Mg2NBr in R-3m | HSE06 hybrid DFT | computed least direct gap 3.35 eV
RbLiP2O6 in C2, No. 5 | HSE06 hybrid DFT | computed least direct gap 7.50 eV
KBeAuS2 in Cmme | HSEsol | computed least direct gap 1.85 eV | computed band gap with spin-orbit coupling 1.58 eV | density 4.72 g/cm³ | energy above competing phases 53 meV/atom
IrVO4 in Cc, No. 9 | HSE06 hybrid DFT | computed least direct gap 1.06 eV
SnBrF3 in P4/mbm, No. 127 | HSE06 hybrid DFT | computed least direct gap 2.41 eV
Tl3Be2Br11 in R32, No. 155 | r²SCAN+rVV10 | computed least direct gap 0.75 eV
Ag2BeO2 in Ibam, No. 72 | HSE06 hybrid DFT | computed least direct gap 2.81 eV
SrFe2O4 in Cmc21, No. 36 | r2SCAN meta-GGA | computed least direct gap 2.64 eV
Si2O3F2 in I213, No. 199 | DFT (PBE) | computed least direct gap 6.49 eV
LiCu3S2 in P21, No. 4 | HSE06 hybrid DFT | computed least direct gap 1.47 eV
K2MnO2 in Ibam, No. 72 | HSE06 hybrid DFT | computed least direct gap 2.57 eV | density 3.13 g/cm³
K2(H2SO4)(HSO4)2 in Fdd2 | r²SCAN+rVV10 | computed least direct gap 6.18 eV
HgZn2Cl6 in C2/m, No. 12 | HSE06 hybrid DFT | computed least direct gap 3.48 eV
PtSnS in Pca21, No. 29 | HSE06 hybrid DFT | computed least direct gap 1.12 eV
Rb2LuYO4 in P-3m1, No. 164 | r2SCAN meta-GGA | computed least direct gap 4.14 eV
KTlAu2Se4 in P4/m | r²SCAN+rVV10 | computed least direct gap 1.04 eV